Formula; Case; Method; Remark; 0 K thermochemical limit for the reaction [eV]
dissociative electron attachment to gas-phase SbCl₅ yielding SbCl₄⁻ + Cl; -; ωB97M-V//ωB97X-D3(BJ); not checked against measurements; -2.08
gas-phase dissociative electron attachment e⁻ + Pd(allyl)(NH2) → Pd(NH2)⁻ + allyl; -; r2SCAN-D4//ωB97X-D3(BJ); not checked against measurements; 1.61
gas-phase dissociative ionization e⁻ + InMe2(NHMe) → InMe2⁺ + NHMe + 2 e⁻; -; ωB97M-V//ωB97X-D3(BJ); not checked against measurements; 8.76
dissociative attachment process e + HCOCl → O⁻ + CHCl in the gas phase; -; B2GP-PLYP-D3(BJ)//ωB97X-D3(BJ); "not checked against measurements; a ground state's spin is unsure"; 6.38
electron-induced dipolar dissociation of gaseous AsHBr₂ into H⁻ and AsBr₂⁺; -; CCSD(T)//ωB97X-D3(BJ); not checked against measurements; 10.42
electron-induced dipolar dissociation of gaseous C₂F₅Br into F⁻ and CF₃CFBr⁺; parent molecule: bromopentafluoroethane; ωB97M-V//ωB97X-D3(BJ); not checked against measurements; 10.39
dissociative electron ionisation of an isolated CCl₃Br molecule giving neutral CCl₂Br, Cl⁺ and 2 outgoing electrons; -; CCSD(T)//ωB97X-D3(BJ); -; 15.80
ion-pair production in the gas phase (e + RuCl₂(NH₂) → NH₂⁺ + RuCl₂⁻ + e); -; r2SCAN-D4//ωB97X-D3(BJ); not checked against measurements; 10.89
dissociative attachment (e + VO → V + O⁻, gas phase); -; B2GP-PLYP-D3(BJ)//ωB97X-D3(BJ); "not checked against measurements; a ground state's spin is unsure"; 5.06
gas-phase dissociative ionization e⁻ + dioxane → C4H7O2 (SMILES [CH]1COCCO1) + H⁺ + 2 e⁻; parent molecule: 1,4-dioxane; ωB97M-V//ωB97X-D3(BJ); -; 17.54
ion-pair production in the gas phase (e + Pt(CO)₃(PH₃) → CO⁺ + Pt(CO)₂(PH₃)⁻ + e); -; r2SCAN-D4//ωB97X-D3(BJ); not checked against measurements; 13.75
gas-phase dissociative electron attachment e⁻ + GaH2(NEtMe) → GaH(NEtMe)⁻ + H; -; CCSD(T)//ωB97X-D3(BJ); not checked against measurements; 2.15
dissociative ionization of gaseous C₂F₃ to CF₂⁺ + CF + 2e⁻ by electron impact; parent molecule: trifluorovinyl radical; CCSD(T)//ωB97X-D3(BJ); not checked against measurements; 14.10
gas-phase dissociative electron attachment e⁻ + GeF4(NCMe) → GeF3(NCMe) + F⁻; NCMe: acetonitrile; ωB97M-V//ωB97X-D3(BJ); not checked against measurements; 1.84
gas-phase dissociative electron attachment e⁻ + Co(CO)(NO)(SMe2) → Co(CO)(NO)⁻ + Me2S; -; B2GP-PLYP-D3(BJ)//ωB97X-D3(BJ); not checked against measurements; 0.03
gas-phase dissociative electron attachment e⁻ + Zn(OtBu) → Zn + OtBu⁻; -; r2SCAN-D4//ωB97X-D3(BJ); not checked against measurements; -0.33
electron-induced dipolar dissociation of gaseous ScI₂ into I⁻ and ScI⁺; -; r2SCAN-D4//ωB97X-D3(BJ); "not checked against measurements; an electronic state is unsure"; 6.97
production of SiH₃⁻ plus ScCl₂ by dissociative attachment of a free electron to vapor-phase Sc(SiH₃)Cl₂; -; B2GP-PLYP-D3(BJ)//ωB97X-D3(BJ); not checked against measurements; 1.28
the gas-phase dissociative ionization e⁻ + CuCl(OH2) → CuCl + H2O⁺ + 2 e⁻; -; PBE0-D3(BJ)//ωB97X-D3(BJ); not checked against measurements; 13.56
gas-phase dissociative electron attachment e⁻ + Mg(NH2)(NEtMe) → Mg(NH2)⁻ + NEtMe; -; r2SCAN-D4//ωB97X-D3(BJ); not checked against measurements; 1.77
gas-phase dissociative electron attachment e⁻ + RuMe3 → RuMe2 + CH3⁻; -; ωB97M-V//ωB97X-D3(BJ); not checked against measurements; 2.35
gas-phase dissociative electron attachment e⁻ + C5F10O → i-C3F7⁻ + CF3CO; parent molecule: perfluoro(3-methyl-2-butanone); r2SCAN-D4//ωB97X-D3(BJ); not checked against measurements; 0.68
electron-induced dipolar dissociation of gaseous CHClI₂ into I⁻ and CHClI⁺; -; PBE0-D3(BJ)//ωB97X-D3(BJ); not checked against measurements; 6.91
gas-phase ion-pair formation e⁻ + Co(MeCp)(CO)2 → Co(MeCp)(CO)⁻ + CO⁺ + e⁻; -; B2GP-PLYP-D3(BJ)//ωB97X-D3(BJ); "not checked against measurements; the double hybrid and the other functionals disagree"; 16.37